compound; space group; system; method; remark; result
monoclinic ZrO2; P21/c; Cl on O's site next to N on O's site, charge +1, spin 1/2, on the O site with 3 Zr at a mean 2.09 Å and the O site with 3 Zr at a mean 2.09 Å, about C1 symmetry, nucleus: Zr with 5 O at 2.04 to 2.24 Å, 1 N at 2.16 Å and 1 Cl at 2.63 Å, 2.16 Å from the atom with the most spin; r2SCAN on HSE06 geometries; this charge is never the stable one; net spin on the atom (in its Voronoi cell) -0.009 electrons
hexagonal titanium silicon carbide; No. 194; lithium hopping between interstitial positions; optB86b-vdW on r2SCAN geometries; not checked against measurements; "migration barrier (within the (001) plane) 0.36 eV; upper bound on the migration barrier (in all three dimensions) 4.10 eV; solution energy at the highest saddle (against bulk Li) 1.70 eV"
an N vacancy with added H near the interface of h-BN on monolayer MoS2; -; 1.8 Å into the h-BN from interface 1; TASK; "one site in one model; includes a wider rearrangement of the stack; its depth differs with its charge; the same calculation in HSE06 missed its lab check"; transition level above valence band of monolayer MoS2 (+2/0) 0.87 eV
a-InGaZnO (In:Ga:Zn = 3:1:1); -; "In atom (bonded to 5 O; 3.33 Å from the defect) at interstitial H (charge -1; as H on metal; nearest metals Zn at 1.6 Å, Ga at 1.8 Å, In at 3.1 Å, In at 3.3 Å and In at 3.3 Å)"; r²SCAN; "not checked against measurements; a learned potential made the glass; usually not the lowest form at this charge; without the cell's charged background, about 0.2 eV higher per unit of positive charge; with the core hole its sign may differ"; "initial-state In 1s binding-energy shift (relative to its element's mean in the defect-free film) 0.19 eV; initial-state In 1s binding-energy shift (relative to the same atom without the defect) 0.13 eV"
substitutional Sb_Si near the interface of Si4O5N2 with an Si(001) substrate; -; 1.2 Å into the amorphous Si4O5N2 from interface 2, at a site bonded to 1 N + 3 O; TASK; "one site in one model; shallow levels aren't counted"; "stable charge with the Fermi level at the VBM of Si 1 e; stable charge with the Fermi level at the CBM of Si -1 e"
near-interface V_O for SiO2 on the polar c-plane faces of 4H-SiC; -; 5.6 Å into the amorphous SiO2 from interface 2, the C face, (000-1), of 4H-SiC against SiO2, total charge 0, reaction: Si-Si + a free H atom → Si• + H-Si, or a bridge of H; r2SCAN + transition-state theory with a kT/h prefactor; "one path at one site in one model; not checked against measurements"; "log10 of the zero-point-corrected reverse rate per second (at 125 °C) 0.0; log10 of the zero-point-corrected reverse rate per second (at 400 °C) 5.5"
the reaction MoCl4* + Al* → MoCl3* + AlCl* on Mo(110) precovered with 14.3 Al per nm²; -; 1.12 nm² cell; harmonic transition-state theory on optB88-vdW//rev-vdW-DF2; "the same calculation in rev-vdW-DF2 missed its lab check on clean surfaces' barriers; it may split as it lands; the barrier may be too low, as DFT didn't follow the whole path; may be too fast, as any rise to the separated fragments isn't counted"; "log10 of the forward rate constant in s⁻¹ (200 °C, per site at unit coverages) 6.6; log10 of the forward rate constant in s⁻¹ (300 °C, per site at unit coverages) 7.7; log10 of the forward rate constant in s⁻¹ (400 °C, per site at unit coverages) 8.5"
one Mo adatom on the Au(111) surface biaxially compressed by 1.5%; -; -; r2SCAN+rVV10; the adatom is metastable, as it's lower once it enters or rearranges the surface; "distance to the nearest Au atom (at its lowest site) 2.73 Å; height above the clean surface's outermost atom (at its lowest site) 2.12 Å; Bader charge (at its lowest site) 0.69 e; magnitude of its Hirshfeld spin moment (at its lowest site) 4.22 μB"
gas-phase abstraction TiCpCl3 + SiCl3 → TiCpCl2 + SiCl4; -; -; CCSD(T)//ωB97X-D3(BJ); the same calculation in ωB97M-V missed its lab check on transition metals' reaction enthalpies; reaction enthalpy at 298 K -104.2 kJ/mol
the reaction SiH3Cl* → SiH3* + Cl* on Si-terminated NbSi2(10-12) precovered with 9.1 Cl per nm²; -; 1.53 nm² cell; RPBE//rev-vdW-DF2; "the layer has a lower arrangement that the search missed; the barrier may be too high, as the path starts above the reactants' lowest state; the surface itself rearranges; counts from the reactant's rearranged layer; the top may be too high, as its layer is in a higher form than the reactant's; the search may have missed a lower arrangement of the layer; may include a further rebuilding of the surface"; energy of the transition state relative to the gas-phase reactant 3.40 eV
amorphous In-Ga oxide (In:Ga = 2:1); -; "In atom (bonded to 5 O and 1 H; to 6 O without the defect; 2.27 Å from the defect) at an O vacancy holding one H (charge -1; as H on metal; the missing O was bonded to 2 In and 1 Ga; nearest metals Ga at 1.9 Å, In at 2.2 Å, In at 2.3 Å, In at 3.0 Å and In at 3.6 Å)"; LAK on r2SCAN geometries; "such values missed their lab check, which had only other elements; a learned potential made the glass; it may ionize in a larger cell; metals trap two of the electrons, and in HSE06 such forms are almost never as stable as charge +1; includes a lasting rearrangement of the glass"; quadrupole coupling C_Q of ¹¹⁵In 234 MHz
a single Mn adatom at a B step (with a triangular microfacet) of Rh(111); -; -; PBEsol; the same calculation in r2SCAN+rVV10 missed its lab check on barriers; "hopping barrier on the upper terrace 0.139 eV; hopping barrier along the step's foot 0.382 eV; barrier for descending the step by a hop, from its upper edge 0.643 eV; Ehrlich-Schwoebel barrier by a hop (descent saddle less terrace saddle) 0.573 eV; barrier for descending the step by exchange, from its upper edge 0.527 eV; Ehrlich-Schwoebel barrier by exchange (descent saddle less terrace saddle) 0.457 eV"